{"compound": "Cr2Ge3O10", "space_group": "Cm", "method": "r2SCAN+rVV10", "largest atomic moment [μB]": 1.85, "magnetisation [T]": 0.33, "lead of parallel spins over the best other order [meV per magnetic atom]": 7}
{"compound": "FePtSc2", "space_group": "Fm-3m, no. 225", "method": "r²SCAN", "largest atomic moment [μB]": 1.93, "magnetisation [T]": 0.00, "size of the spin polarisation at Fermi level [%]": 0.00, "lead of parallel spins over the best other order [meV per magnetic atom]": -50}
{"compound": "AuRb2Sn", "space_group": "I-4c2, no. 120", "method": "HSE06", "calculated band gap [eV]": 1.1}
{"compound": "Ta2MoN5", "space_group": "P21/c", "system": "no spin", "method": "r²SCAN", "volume [Å³ per atom]": 13}